Q: What does HSE give for CoRuTiP2 [I-4m2]?
A: The calculated band gap is 0.0 eV.

Q: What does evGW0@r2SCAN give for MgRbAsBr5Cl [P1]?
A: The calculated band gap is 5.3 eV.

Task: estimate the HSE result for CuPtW [P4/nmm] ((110) plane strained biaxially by +1%).
Answer: calculated band gap 0.0 eV

Task: estimate the TASK result for Al4NPSb2 [Pm] (on the lattice of Al4NPAs2).
Answer: calculated band gap 0.0 eV

Q: What does r2SCAN+D3(BJ)-ATM give for SnGe2N4 [Imma] (+1.5% biaxial strain in the (010) plane, other dimensions held)?
A: The calculated band gap is 1.0 eV.

Task: estimate the TPSS result for PbMgCs2Te4 [I-42m].
Answer: calculated band gap 0.5 eV

Q: What does HSE give for Sn2GeSi [P3m1] (+1.5% biaxial strain in the (11-20) plane, other dimensions held)?
A: The calculated band gap is 0.0 eV.

Task: estimate the GGA-PBEsol result for La4Pd3O8 [I4/mmm] (+1.6% biaxial strain in the (001) plane, other dimensions held).
Answer: calculated band gap 0.0 eV

Task: estimate the AM05 result for CoTiGe2Si2 [R3m].
Answer: calculated band gap 0.0 eV

Q: What does PBEsol+DMFT give for MoPt2-type Pt2V ((001) plane strained biaxially by +2%)?
A: The calculated band gap is 0.0 eV.

Task: estimate the GGA-PBEsol result for InSc2S [C2/m].
Answer: calculated band gap 0.0 eV

In the lab, Cd0.4Zn0.6O (alloy, wurtzite, P63mc) shows an optical gap of 2.95 eV (direct, electrodeposited polycrystalline film, optical transmission).
Q: What does HSE give for ordered Cd0.4Zn0.6O [I-4m2]?
A: The calculated band gap is 1.6 eV.

Task: estimate the HSE result for Ru3Ir [Pmmm].
Answer: calculated band gap 0.0 eV

Task: estimate the rVV10 result for ErHAt2 [P63/mmc].
Answer: calculated band gap 0.0 eV

Q: What does LDA give for Cs2VI3F [Immm] (+2% uniaxial strain along [010])?
A: The calculated band gap is 0.0 eV.

Experimentally, InLiTe2 (chalcopyrite, I-42d) has a band gap of 1.46 eV.
Q: What does DSH give for InLiTe2 [P-3m1]?
A: The calculated band gap is 0.9 eV.